Calculated properties

r2SCAN predicts that SrCaAl2Si2N6 (space group #1) has a calculated E_gap of 3.77 eV.
HSE06 gives calcium hafnium sulfide (CaHfS3) (space group #62) a calculated E_gap of 2.32 eV.
HSE06 predicts that Y2PtSe (space group #194) has a calculated E_gap of 0.00 eV.
HSE06 gives TlMn2Se4 (space group P2/m) a calculated E_gap of 0.00 eV.